compound  space group  system  functional  remark  result  experimental value
Ni₃Be₂Si₄  Imm2, no. 44  -  r2SCAN meta-GGA  -  theoretical density 4.65 g cm⁻³; energy relative to competing phases 69 meV per atom; cohesive energy per atom 4.80 eV/atom; DOS at the Fermi level 0.35 per eV per atom  -
RbO₂  I4/mmm, no. 139  -  r2SCAN+rVV10  -  net magnetization 0.0 μ_B/atom  -
Ag₂Pb₂Te₂S  R3̄m, no. 166  -  r2SCAN+rVV10  -  bulk modulus 54 GPa  -
Zr₃Si₂(3 1 0)  P4/mbm, no. 127  -  r2SCAN meta-GGA  -  workfunction 3.8 eV  -
LiDy₆VO₁₂  Cm, no. 8  -  r2SCAN meta-GGA  4f moments left out  net magnetization 0.0 μ_B/atom  -
LiCa₂Ni₃H₉  P3̄m1, no. 164  -  DFT (PBEsol)  -  ρ(300 K) for 8 nm × 8 nm wire 22.4 μΩ cm  -
Mg2Cd2BiSb7  P1  temperature: 300  Boltzmann equation in PET-MAD, on a structure that the potential relaxed and DFT didn't  -  MLIP-BTE fraction of phonon thermal conductivity arising from intermode tunneling at 300 K 4.39 %; relative contribution of four-phonon processes to the scattering of heat-carrying modes at 300 K, from the Boltzmann transport equation with a machine-learned potential 13.6 %; phonon mean-free-path at a normalised accumulated thermal conductivity of 0.5 at 300 K (Peierls–Boltzmann equation, ML interatomic potential) 63.9 nm; lattice contribution to the a-axis thermal conductivity at 300 K (MLFF + BTE) 1.44 W/(m·K); BTE-calculated LTC along the b axis at 300 K using a machine-learning force field (MLFF) 1.79 W/(m·K); κL along c at 300 K (MLIP-BTE) 1.69 W/(m·K)  -
Na₂TaNbO₄  P6̄m2, no. 187  -  r2SCAN meta-GGA  -  elastic shear modulus 116 GPa; tensile modulus 282 GPa  -
AlAs₃Te₆  Cm, no. 8  -  r2SCAN, on the structure from HSEsol  -  r2SCAN electronic dielectric constant ε∞ 22.34  -
KPt3P  P4mm  -  DFT (PBEsol)  -  ΔEf -0.4 eV/atom  -
RbCu3Se2  R-3m  -  HSE06 hybrid DFT  -  computed band gap 1.0 eV  -
ZnNi₂SeO₆  R3̄, no. 148  temperature: 300  HSE06 hybrid DFT  -  4-phonon scattering normalised by total scattering for heat-transporting modes at 300 K (phonon Boltzmann equation, HSE06 hybrid DFT) 12.3 %; thermal-conductivity-weighted median phonon mean free path at 300 K from HSE06 BTE calculations 11.1 nm  -
InGa₃O₄(OH)₄  Pm, no. 6  -  r2SCAN meta-GGA  -  ΔEf -1.7 eV/atom  -
brookite TiO₂  -  -  r2SCAN meta-GGA  -  ΔEf -3.3 eV/atom  formation enthalpy -941.8 kJ/mol (brookite, 298 K)
Cu₂Ag₂Sn  P2₁/m, no. 11  -  G₀W₀@r2SCAN  -  excited-electron lifetime at 2 eV from one-shot GW 18.6 fs; single-shot GW inelastic MFP of excited electrons at 2 eV 14.2 nm; single-shot GW inelastic MFP of excited electrons at 5 eV 3.8 nm; hot-hole lifetime at 2 eV (G0W0) 21.0 fs; hole λ_inel (2 eV, G₀W₀) 7.3 nm  -
Sc₂Hf₅O₁₃  R3, no. 146  -  r2SCAN meta-GGA  -  net magnetization 0.0 μ_B/atom  -